At the DD-r2SCAN level, a nearest-neighbor Si$_{\mathrm{Hf}}$–Si$_{\mathrm{Hf}}$ pair in o-hafnium oxide in No. 29 (lowest formation energy configuration for each q) (remark: not checked against measurements) shows an Ω$_{rel}$ at q = 0 of -8.9 Å3, a slope of the defect formation energy versus biaxial strain in the (001) plane (tensile positive) for charge state 0 of -9 meV/% and a strain derivative of the defect formation energy under uniaxial tension along [100], charge state 0 of -124 meV/%. According to r²SCAN, Cu$_{\mathrm{i}}$ in 3C-silicon carbide (most stable configuration on the diffusion path) (remark: not checked against measurements) has a relaxation volume in charge state +1 with the Fermi level at the valence band maximum of 10.2 Å3 and a relaxation volume in charge state +1 with the Fermi level at the conduction band minimum of 9.8 Å3.